With HSE06, we obtain for Ba$_{4}$Zn in I4/mmm, tetragonal a bulk modulus of 11 GPa.

Calculations on NaLiCdO2 in C2/m with PBEsol yield a bulk modulus of 54 GPa.

With PET-OMAD-S+D3(BJ) (machine-learned potential), we obtain for TaSe2H in R3m a bulk modulus of 61 GPa.

Calculations on MnIrRhSn in Pmmm, orthorhombic with MACE-MPA-0 (machine-learned potential) (remark: not the ground state) yield a bulk modulus of 195 GPa.

Calculations on B$_{4}$P$_{2}$AsSb in P3m1, trigonal with GFN1-xTB (tight binding) yield a bulk modulus of 151 GPa.

Calculations on LaLu$_{2}$F$_{3}$At$_{6}$ in Cm, monoclinic with HSE06+D3(BJ) yield a bulk modulus of 34 GPa.

Calculations on TiNbRu$_{4}$Rh$_{2}$Al$_{4}$ in C2/m, monoclinic with MACE-MPA-0 (machine-learned potential) yield a bulk modulus of 230 GPa.

Calculations on Cd$_{3}$ZnS$_{2}$Te$_{2}$ in R3m, rhombohedral with PBEsol yield a bulk modulus of 52 GPa.

Calculations on CdLaAg$_{2}$ in R$\bar{3}$m, rhombohedral with PET-OMAD-S (machine-learned potential) yield a bulk modulus of 59 GPa.

Calculations on CsAgF$_{5}$ in C2/m, monoclinic with PET-MAD-S 1.6 (machine-learned potential) yield a bulk modulus of 25 GPa.

Calculations on CdScInO$_{4}$ in Imma, orthorhombic with MACE-MPA-0+D3(BJ) (machine-learned potential) yield a bulk modulus of 137 GPa.

Calculations on Mg$_{3}$PdAl$_{3}$Ge$_{2}$ in P$\bar{6}$2m, hexagonal with PBEsol yield a bulk modulus of 81 GPa.

With PBEsol, we obtain for Fr$_{4}$Ag$_{3}$AuS$_{4}$ in C2/m, monoclinic a bulk modulus of 9 GPa.

With PBEsol, we obtain for NbW$_{2}$MoSi$_{8}$ in Cmmm, orthorhombic a bulk modulus of 216 GPa.

Calculations on BaCaGe$_{4}$S$_{10}$ in P1, triclinic with PBEsol yield a bulk modulus of 41 GPa.

Calculations on TiCoSi in Pnma, orthorhombic with PET-OMAD-S (machine-learned potential) yield a bulk modulus of 178 GPa.